Computed values

Q: What does hybrid DFT (HSE06) give for substitutional niobium on the carbon site (NbC) in 3C-carborundum (charge +1, Nb relaxed off the site) (remark: from a small supercell, whose images affect the defect strongly)?
A: The Nb–Si distance for the 3 nearest Si atoms among the neighbors of Nb and of its initial site is 2.28 angstrom, the spring constant for stretching between niobium and each of the 3 closest silicon atoms adjacent to it or to its initial position is 18.3 eV/Å², the Nb–C distance for the 3 nearest C atoms among the neighbors of Nb and of its initial site is 2.36 angstrom, the spring constant for stretching between niobium and each of the 3 closest carbon atoms adjacent to it or to its initial position is 5.8 eV/Å², the interatomic distance between Nb and the 4th nearest of the silicon atoms neighboring it or its starting position is 2.70 angstrom and the Nb–Si stretching force constant for the 4th nearest Si among the neighbors of Nb and of its initial site is 5.2 eV/Å².